[transition-state theory on optB88-vdW//r2SCAN+rVV10 (no better than guessing on published processes)] disordered RuO2 on Ru(0001) with 3.8 OH nm⁻², a model of ruthenium's native oxide, versus a-SiO2 with 4.1 OH nm⁻², initial uptake of MoO2Br2 with no inhibitor, precursor at 10 Pa (remark: r2SCAN+rVV10 missed its lab check on sticking probabilities; first steps on ideal surfaces, not a film's selectivity; one patch of a glass that a learned potential made; the limits are for a further step that takes 1 s or no time; the slab has a lower form; this approach missed its lab check on selectivity): lower limit of log10 of the uptake rate on oxidised Ru over that on SiO2 (250 °C) = 2.3, lower limit of log10 of the uptake rate on oxidised Ru over that on SiO2 (400 °C) = 2.9, lower limit of log10 of the uptake rate on oxidised Ru over that on SiO2 (550 °C) = 3.1, upper limit of log10 of the uptake rate on oxidised Ru over that on SiO2 (250 °C) = 5.1, upper limit of log10 of the uptake rate on oxidised Ru over that on SiO2 (400 °C) = 5.1, upper limit of log10 of the uptake rate on oxidised Ru over that on SiO2 (550 °C) = 5.0